First-principles data

crystal  symmetry  system  measured  method  result
LuPt2B  P6_222  -  -  r2SCAN+rVV10  calculated density 15.33 g/cm^3; energy relative to competing phases -65 meV atom⁻¹; E_coh 6.85 eV per atom; total density of states (TDOS) at EF 0.19 per eV per atom
Ti5WC6  C2/m  (10-1) surface  -  r²SCAN  surface energy per unit area 1.61 J/m^2
SiO2  I-42d  -  SiO2 (alpha, P3121): formation enthalpy = -910.94 kJ/mol (298 K)  r²SCAN  enthalpy of formation -3.02 eV per atom
Mn4Co5Ga  R-3m  (10-14)-oriented surface  -  r²SCAN  work function 4.07 eV
Sr2LaN2  R-3m  -  -  rev-vdW-DF2  enthalpy of formation -0.98 eV per atom
Ti2Sn3O10  Cmm2  -  -  r²SCAN  calculated density 5.92 g/cm^3; energy relative to competing phases 32 meV atom⁻¹; E_coh 5.56 eV per atom
α-GeTe  R3m  compare: structure  -  RPBE against the same structure relaxed again  RPBE energy above the lower-energy polymorph in the attempt's report 43 meV atom⁻¹
Y3MgIn2  P-3m1  -  -  r2SCAN+rVV10  bulk modulus B 60 GPa
Pt7Ag  Fm-3m  -  -  r²SCAN  bulk modulus B 249 GPa
La3Ru2Sn3  C2/m  -  -  r²SCAN  mean atomic volume 26.1 A^3/atom
YPtAl5  P4/mmm  -  -  r²SCAN  lowest antisite pair formation energy 1.94 eV
CaTi2O4  Cmcm  -  -  PBEsol  shear modulus 103 GPa; E 263 GPa